Computed values

GGA-PBEsol run on LaLuCO (space group R3m), +3% uniaxial strain along [0001], other dimensions held finished: lowest optical phonon frequency at Γ (imaginary shown as negative) = 76.17 cm^-1
PET-OMAD-S (machine-learned potential) run on trigonal HfN3TaTi (space group No. 156) finished: lowest optical phonon frequency at Γ (imaginary shown as negative) = 107.0 cm^-1
MACE-MPA-0 (machine-learned potential) run on Ga2AlP3 (space group I-4m2), +0.75% biaxial strain in the (001) plane finished: lowest optical phonon frequency at Γ (imaginary shown as negative) = 91.78 cm^-1
MACE-MPA-0 (machine-learned potential) run on cubic Ni4Sb4ScY3 (space group No. 215) finished: lowest optical phonon frequency at Γ (imaginary shown as negative) = 88.62 cm^-1
PET-OMat-S+D3(BJ) (machine-learned potential) run on trigonal Se (space group No. 152), [0001] axis strained uniaxially by +2% finished: lowest optical phonon frequency at Γ (imaginary shown as negative) = 112.3 cm^-1
PET-OMAD-S (machine-learned potential) run on alpha-Ti finished: lowest optical phonon frequency at Γ (imaginary shown as negative) = 134.7 cm^-1
GGA-PBE run on rhombohedral ordered In0.5Al0.5As0.5Sb0.5 (space group No. 160), [0001] axis strained uniaxially by -1% finished: lowest optical phonon frequency at Γ (imaginary shown as negative) = 44.51 cm^-1
SevenNet-l3i5 (machine-learned potential) run on cubic AgAuTa6 (space group No. 200) finished: lowest optical phonon frequency at Γ (imaginary shown as negative) = 28.29 cm^-1
PET-OMat-S (machine-learned potential) run on Sn3Si7 (space group R3m), -2.4% biaxial strain in the (0001) plane, other dimensions held finished: lowest optical phonon frequency at Γ (imaginary shown as negative) = 43.36 cm^-1
rigid-ion Morse (force field) run on orthorhombic ordered Sn0.25Ge0.25Si0.5O2 (space group No. 47) finished: lowest optical phonon frequency at Γ (imaginary shown as negative) = -152.9 cm^-1
Tersoff (force field) run on SiGe (space group Pm), -1% uniaxial strain along [001] finished: lowest optical phonon frequency at Γ (imaginary shown as negative) = 113.9 cm^-1
GGA-PBEsol run on CrVO4-type O4SiTi finished: lowest optical phonon frequency at Γ (imaginary shown as negative) = -69.37 cm^-1, average high-frequency dielectric constant = 4.663, isotropically averaged refractive index n(λ → ∞) = 2.159
CHGNet 0.3.0 (machine-learned potential) run on W2MoSi6 (space group C222), +3% biaxial strain in the (001) plane finished: lowest optical phonon frequency at Γ (imaginary shown as negative) = 27.52 cm^-1
PET-OMAD-S (machine-learned potential) run on Cd2HgS2Se (space group P3m1) finished: lowest optical phonon frequency at Γ (imaginary shown as negative) = 23.40 cm^-1
GGA-PBE run on trigonal ordered Cd0.5Zn0.5O (space group No. 156) finished: lowest optical phonon frequency at Γ (imaginary shown as negative) = 68.79 cm^-1
PBE+D3(BJ) run on hexagonal MoS4Ti (space group No. 187) finished: lowest optical phonon frequency at Γ (imaginary shown as negative) = 34.00 cm^-1